Simulation summary

Tl3VF6 (R-3m, no. 166) by r²SCAN+U -> average vanadium spin moment with its induced spin polarisation included 2 Bohr magnetons
Cs2HgTaBr6 (Pmmn) by r²SCAN+rVV10 -> average tantalum spin moment with its induced spin polarisation included 1 Bohr magnetons
FeSn2F6 (P-1, no. 2) by r²SCAN+U+rVV10 -> average iron spin moment with its induced spin polarisation included 4 Bohr magnetons
CoMoF6 (R-3, no. 148) by r²SCAN+U -> average cobalt spin moment with its induced spin polarisation included 3 Bohr magnetons, average molybdenum spin moment with its induced spin polarisation included 2 Bohr magnetons
Mn3GeI8 (R-3m, no. 166) by r²SCAN+U+rVV10 -> average manganese spin moment with its induced spin polarisation included 5 Bohr magnetons
ZnCoF4 (C2/c, no. 15) by r²SCAN+U -> average cobalt spin moment with its induced spin polarisation included 3 Bohr magnetons
RbFeF3 (Cmmm, no. 65) by r²SCAN+U -> average iron spin moment with its induced spin polarisation included 4 Bohr magnetons
PbTc(PO4)2 (C2/m, no. 12) by r²SCAN -> average technetium spin moment with its induced spin polarisation included 3 Bohr magnetons
Rb2RhTe3O12 (R-3m, no. 166) by r²SCAN -> average rhodium spin moment with its induced spin polarisation included 0.96 Bohr magnetons
LiCrS2 (P-3m1, no. 164) by r²SCAN -> average chromium spin moment with its induced spin polarisation included 3 Bohr magnetons
FeThBr6 (C2/c, no. 15) by r²SCAN+U+rVV10 -> average iron spin moment with its induced spin polarisation included 4 Bohr magnetons
K2Co(SeO3)2 (C2/m, no. 12) by r²SCAN+U -> average cobalt spin moment with its induced spin polarisation included 3 Bohr magnetons
Rb2CeMnO4 (P2/m, no. 10) by r²SCAN+U -> average manganese spin moment with its induced spin polarisation included 5 Bohr magnetons
MgV4O9 (P4/n, no. 85) by r²SCAN+U -> average vanadium spin moment with its induced spin polarisation included 1 Bohr magnetons
Ti2Mn2Ir2GaAl (C222) by r²SCAN -> average manganese spin moment with its induced spin polarisation included 3.99 Bohr magnetons
TaVRu (I4mm) by r²SCAN -> average vanadium spin moment with its induced spin polarisation included 0.43 Bohr magnetons
NaZnVF6 (P-31c) by r²SCAN+U -> average vanadium spin moment with its induced spin polarisation included 2 Bohr magnetons
Y2ScGe2 (P4/mbm, no. 127) by r²SCAN -> average scandium spin moment with its induced spin polarisation included 0.57 Bohr magnetons
HoTi2Ga4 (I4/mmm, no. 139) by r²SCAN -> average titanium spin moment with its induced spin polarisation included 0.89 Bohr magnetons
BaNiMo2O8 (R-3) by r²SCAN+U -> average nickel spin moment with its induced spin polarisation included 2 Bohr magnetons
MnMoO4 (Cmcm, no. 63) by r²SCAN+U -> average manganese spin moment with its induced spin polarisation included 5 Bohr magnetons
α-NiS by r²SCAN -> average nickel spin moment with its induced spin polarisation included 1.44 Bohr magnetons
Fr2NiI5 (I4mm, no. 107) by r²SCAN+U+rVV10 -> average nickel spin moment with its induced spin polarisation included 1 Bohr magnetons
Mg14ZnMnO16 (Pmmm) by r²SCAN -> average manganese spin moment with its induced spin polarisation included 4.95 Bohr magnetons
CoMnN2 (I-42d) by r²SCAN -> average cobalt spin moment with its induced spin polarisation included 2.4 Bohr magnetons, average manganese spin moment with its induced spin polarisation included 2.39 Bohr magnetons
AgNi2S4 (Fd-3m) by r²SCAN -> average nickel spin moment with its induced spin polarisation included 0.50 Bohr magnetons
LiBiMnBr6 (P-31c) by r²SCAN+U+rVV10 -> average manganese spin moment with its induced spin polarisation included 5 Bohr magnetons
Ba2SrBiO6 (R-3, no. 148) by r²SCAN -> average oxygen spin moment with its induced spin polarisation included 0.17 Bohr magnetons
cubic perovskite CaCoH3 by r²SCAN -> average cobalt spin moment with its induced spin polarisation included 1.63 Bohr magnetons
Nb2MnSi3 (P63/mmc) by r²SCAN -> average manganese spin moment with its induced spin polarisation included 1.1 Bohr magnetons
Fr3PtO4 (I4/mmm, no. 139) by r²SCAN -> average platinum spin moment with its induced spin polarisation included 3 Bohr magnetons
NbCoIrGa (F-43m, no. 216) by r²SCAN -> average cobalt spin moment with its induced spin polarisation included 2 Bohr magnetons